Computed values

compound	symmetry	case	method	remark	result
H/Si(100)-(2×1) at one H per dimer atom	-	MoOF4 adsorbed, at a gas pressure of 10 Pa, in a 1.18 nm² simulation cell	transition-state theory on rev-vdW-DF2//r²SCAN+rVV10	not checked against measurements; an electron probably moves on adsorption	log10 of the equilibrium fractional coverage by the intact molecule, ignoring reactions (250 °C) -9.1
PH adsorbed on Si-terminated IrSi(011) (axes b < a < c)	-	-	rev-vdW-DF2	this method missed its lab check	formation energy (against PH3(g) and H2(g)) -1.25 eV
non-crystalline SiO₂	-	reaction Si-O + H2S → Si-SH + H-O of one molecule with one Si-O bond, product state for one 1.64 Å Si–O bond chosen for a low-energy transition state, attacked Si bonded to 4 O, leaving O bonded to 2 Si with a bond angle of 128°	r²SCAN+rVV10	a learned potential made the glass	Bader charge of the attacked Si 3.12 e; Bader charge of the leaving O -1.44 e; Bader charge of the molecule's S -0.65 e; Bader charge of the transferred H 0.65 e
hafnium(IV) oxide (HfO₂)	Pca2₁, no. 29	point defect Si_{Hf}, lowest-energy configuration for each charge state	HSE06	the supercell may bias an open shell's anisotropy; not checked against measurements	slope of the formation energy with tensile biaxial strain in the (001) plane (charge -1, Fermi level at the valence band top) -69 meV/%; slope of the formation energy with tensile strain under uniaxial stress along [100] (charge -1, Fermi level at the valence band top) -1 meV/%
H adatom layer on TiN(100) terminated by both N and Ti atoms	-	slab cell with a surface area of 1.07 nm²	rev-vdW-DF2	-	work function (9.3 per nm²) 5.23 eV; mean Bader charge per adsorbate (9.3 per nm²) -0.11 e; work function (11.2 per nm²) 4.92 eV; mean Bader charge per adsorbate (11.2 per nm²) -0.03 e
neutral Nb atom interacting with a neutral Xe atom in vacuum	-	lowest state identified, atoms colliding head-on, vs. initial relative kinetic energy	scalar-relativistic LDA	not checked against measurements	distance of closest approach (at 1000 eV) 0.709 Å; distance of closest approach (at 3000 eV) 0.507 Å
one carbon atom introduced into the amorphous W₂N structure	-	in one cell, at the most stable site, with nearby atoms W 2.04, W 2.10, W 2.21, W 2.30, W 2.30, W 2.37 Å away, without zero-point energy	r2SCAN	not checked against measurements; the glass itself settled at a site, which makes this unsure; a learned potential made the glass	solution energy at the most stable site (per atom, from diamond) -0.62 eV
ZB gallium monoarsenide	-	point defect Ba_{Ga}, under the most favourable growth conditions for the dopant, Δμ_Ba = -2.46 eV and Δμ_Ga = -0.66 eV relative to the elemental phases	r²SCAN with HSE06 band edges	not converged with the cell's size; not checked against measurements	formation energy with Fermi level at valence band top (charge +1) 3.25 eV; formation energy with Fermi level at valence band top (charge 0) 3.49 eV; formation energy with Fermi level at valence band top (charge -1) 4.13 eV; formation energy with Fermi level in mid gap 3.45 eV
low-density amorphous structure of InGaZnO₄ at 5.24 grams per cubic centimetre	-	In atom (bonded to 5 O; to 6 O without the defect; 3.55 Å from the defect) at an O vacancy holding two H (charge 0; as two H on metals; the missing O was bonded to 2 Ga and 1 Zn; nearest metals Ga at 1.7 Å, Ga at 1.9 Å, Zn at 3.4 Å, In at 3.9 Å and Ga at 4.1 Å)	r2SCAN	not checked against measurements; a learned potential made the glass; with the core hole its sign may differ	initial-state In 1s binding-energy shift (relative to its element's mean in the defect-free film) 0.45 eV; initial-state In 1s binding-energy shift (relative to the same atom without the defect) -0.06 eV
gas-phase dissociative electron attachment e⁻ + AuMe(CO) → Au(CO) + CH3⁻	-	-	r²SCAN-D4//ωB97X-D3(BJ)	not checked against measurements	thermochemical threshold energy at 0 K 3.43 eV
H-terminated Si(110) (except at the reaction site)	-	reaction CH3* + H* → CH4(g) (recombinative desorption) at two top atoms that surface each other across a trough (Si-CH3 and Ge-H), A_cell = 1.25 nm²	r²SCAN+rVV10	this method missed its lab check on barriers	activation barrier (from the start of the path) 2.56 eV; reverse barrier (from the adsorbed products) 0.92 eV
TaRhP	Pnma	r2SCAN structure, axes b < a < c	r2SCAN	-	ballistic conductance per area (across the (111) plane) 0.478 ×10¹⁵ S/m²
the 180° domain wall on (21-30) in wurtzite ZnO	-	an IDB* with a kink every 2½ cells, whose step moves those kinks, at +4% biaxial strain across the polar axis	r²SCAN+rVV10	this method missed its lab check	expansion across the wall 5 pm
reaction Ru(chd)(CO)3* → Ru(chd)(CO)2* + CO* on Ru(0001) precovered with 7.5 H per nm²	-	1.59 nm² cell, chd: 1,3-cyclohexadiene	optB88-vdW//rev-vdW-DF2	the same calculation in rev-vdW-DF2 missed its lab check on clean surfaces' barriers	activation barrier from the adsorbed reactant 0.04 eV; energy of the transition state relative to the gas-phase reactant -3.20 eV; energy of the transition state less that on the clean surface, both relative to the gas 0.14 eV
amorphous InGaZnO_x (In/Ga/Zn molar ratio 5/1/3)	-	In atom (neighbours O at 2.15, 2.16, 2.16, 2.19 and 2.29 Å; nearest metal In at 3.13 Å; 2.47 Å from the defect) at an O vacancy (charge +1; the missing O was bonded to 2 In, 1 Ga and 1 Zn; nearest metals Ga at 2.1 Å, In at 2.2 Å, In at 2.5 Å, Zn at 2.5 Å and In at 3.5 Å)	r2SCAN	a learned potential made the glass; the structure isn't a minimum in HSE06; it may ionize in a larger cell; this form is never the stable one in HSE06	net s spin on the atom (in its PAW sphere) 0.025 electrons; net p spin on the atom (in its PAW sphere) 0.015 electrons; net d spin on the atom (in its PAW sphere) 0.005 electrons
the reaction Rh(CH2CHCH2)3* + O* → Rh(CH2CHCH2)2* + CH2CHCH2O* on Rh(111) precovered with 5.7 CO per nm²	-	1.57 nm² cell	r²SCAN+rVV10//rev-vdW-DF2	this method puts whole depositions too far uphill; the slab's lower magnetic state isn't used	reaction energy (each species adsorbed separately) -1.64 eV
β-trisilicon tetranitride	-	point defect C_{N}, charge state -1, Cs symmetry	PBEsol at r²SCAN's lattice	-	mean distance from C to 3 Si neighbours (for the defect's C) 1.741 Å
Mo–O bond cleavage in MoO₂(OH)-OMoO₂OH (a cluster model of MoO₃) by H₃PO₄ in aqueous solution	-	pathway with the entering group first bound to the metal, at 1 M etchant with 3 more explicit waters	ωB97M-V/SMD//B3LYP-D4	this method missed its lab check; the metal has fewer neighbors than in many solids, so may react far more easily than its film; the metal may hold too few waters; ωB97M-V's barriers on metals are below measured ones; forms with a further bridge, which can be much lower, were left out	Gibbs energy barrier at 25 °C (largest rise from the reactants or any minimum reached first) 29.2 kJ/mol; log10 of the Eyring rate per bond in s⁻¹ (25 °C, 1 mol/L of etchant) 7.7
hydroxylated monoclinic ZrO2(-111), with 4.5 bridging OH per nm², carrying the product of O-H* + RuO4 → O-RuO3(OH)*	-	H2 adsorbed, 1.33 nm² cell	r²SCAN+rVV10	not checked against measurements	molecular adsorption energy (negative if bound) -0.10 eV
ordered Hf₀.₅Zr₀.₅O₂	Pc, no. 7	nearest-neighbor Oᵢ–Si_{Hf} pair, polar orthorhombic phase, Hf and Zr in alternate (001) planes, charge +2, on the O site with 2 Hf at 2.13 to 2.25 Å and 2 Zr at 2.13 to 2.26 Å, atom: Si with 4 O at 1.63 to 1.74 Å, part of the defect	r²SCAN ΔSCF	such values missed their lab check; the frozen core may make Si's shifts 10 to 20% too large	core-level Si 2p binding-energy shift (relative to Si on Hf's site at charge 0) 0.36 eV; initial-state part of the Si 2p shift (relative to Si on Hf's site at charge 0) 0.40 eV; final-state (screening) part of the Si 2p shift (relative to Si on Hf's site at charge 0) -0.04 eV
Co_3 cluster on graphene	-	adsorption only, no surface reaction	PBEsol	the same calculation in r2SCAN+rVV10 missed its lab check	energy of the heaped or upright form less the flat-lying form -0.62 eV
gas-phase dissociative electron attachment e⁻ + Mo(MeCp)(CO)2(NO) → Mo(MeCp)(CO)2⁻ + NO	-	-	B2GP-PLYP-D3(BJ)//ωB97X-D3(BJ)	not checked against measurements	thermochemical threshold energy at 0 K 2.16 eV
bare copper(111)	-	reaction HfCp(NMe2)3 → C11H22HfN3* + H* (by C-H scission; HfCp(NMe2)3 = (cyclopentadienyl)tris(dimethylamido)hafnium) at a full inhibitor layer of trichloro(propyl)silane (bound by Si(nPr)Cl3 → SiC3H7Cl2* + Cl*; 2.0 per nm²), at a gas pressure of 10 Pa, in a 1.48 nm² simulation cell	transition-state theory on rev-vdW-DF2//r²SCAN+rVV10	not checked against measurements; a product has no bond to the surface, and might desorb; the inhibitors move aside, over an unknown barrier; with estimated vibrations	log10 of the reverse rate constant in s⁻¹ (250 °C) 8.2
reaction Mo((CH3)3CN)(N(CH3)2)2* → Mo((CH3)3CN)(N(CH3)2)* + N(CH3)2* on Mo(321)	-	-	rev-vdW-DF2	this method puts whole depositions too far uphill; a ligand is bound by another atom than usual	reaction energy (each species adsorbed separately) -1.32 eV
(Ga, La)-codoped w-AlN with Ga on 12.5% and La on 12.5% of cation sites	-	σ = 0, single SQS configuration, Al₃₆Ga₆La₆N₄₈	LDA	the same calculation in r2SCAN+rVV10 missed its lab check	optical permittivity perpendicular to c 5.51; optical permittivity along c 5.63
formation of SiH₃SiH₂* and HI* from Si₂H₆* and I* on the silicon-terminated HfSi(210) surface (indexed with b < c < a)	-	-	rev-vdW-DF2	not checked against measurements	reaction energy (each species adsorbed separately) 0.79 eV
amorphous InGaZnO_x (In/Ga/Zn molar ratio 2/1/3)	-	Zn atom (bonded to 4 O; 3.21 Å from the defect) at an O vacancy (charge 0; the missing O was bonded to 1 In, 1 Ga and 2 Zn; nearest metals Ga at 1.7 Å, In at 1.9 Å, Zn at 2.0 Å, Zn at 2.6 Å and Ga at 2.8 Å)	r2SCAN	not checked against measurements; a learned potential made the glass; it may ionize in a larger cell; with the core hole its sign may differ	initial-state Zn 1s binding-energy shift (relative to its element's mean in the defect-free film) 0.01 eV; initial-state Zn 1s binding-energy shift (relative to the same atom without the defect) -0.19 eV
Hf(NH2)(HI)I3 adsorbed on Hf/N-terminated HfN(100)	-	-	RPBE//rev-vdW-DF2	the same calculation in rev-vdW-DF2 missed its lab check; the program warned about an electronic state	formation energy (against Hf(s), HI(g), NH3(g) and H2(g)) -7.00 eV
TS3 structure on the In–As cleavage pathway of In(OH)₂(H₂O)-AsH₂ (a molecular model of InAs) reacting with HCl in water	-	3 further explicit waters, etchant at 1 mol/L, its parts already together, a path on which the metal first binds the new group; at this point: In-As breaks	ωB97M-V/SMD//B3LYP-D4	-	In-As Wiberg bond order (bond to the leaving group) 0.18; intrinsic atomic orbital charge on the central In 1.44 e; intrinsic atomic orbital charge on the leaving As 0.17 e
polycrystalline CsCl-type IrAl interconnect line with no liner	-	trench twice as deep as wide, 295 K, diffuse (p = 0) walls, grain length equal to conductor width	r²SCAN + a Boltzmann-Landauer line model	not checked against measurements; some of the line model's inputs missed their lab checks; the functionals differ widely on the bulk resistivity; the grain boundaries' resistance may not be converged	total resistivity (8 nm wide trench) 133 μΩ cm; total resistivity (10 nm wide trench) 107 μΩ cm; total resistivity (15 nm wide trench) 73.4 μΩ cm; total resistivity (20 nm wide trench) 56.3 μΩ cm; total resistivity (50 nm wide trench) 24.9 μΩ cm
CuAl2	I4/mcm	free-standing 1.1 nm thick (100) film, 11 atomic layers, both faces Al-terminated and cut 1.09 Å above the next Al layer	PBEsol on rescaled r²SCAN geometries	not checked against measurements	excess energy over the bulk crystal (0 K, surplus atoms referred to Al metal) 0.212 eV/atom; excess energy per nominal surface area (0 K, surplus atoms referred to Al metal) 1.30 J/m²
4H-carborundum	-	point defect Pd_{C}, 2b site, CN = 4 (Si), d_avg = 1.88 Å	HSE06	-	distance from the Pd atom to its nearest neighbour, Si (charge +1) 2.25 Å; displacement of the Pd atom from the lattice site (charge +1) 0.43 Å; distance from the Pd atom to its nearest neighbour, Si (charge 0) 2.25 Å; displacement of the Pd atom from the lattice site (charge 0) 0.50 Å; distance from the Pd atom to its nearest neighbour, Si (charge -1) 2.25 Å; displacement of the Pd atom from the lattice site (charge -1) 0.47 Å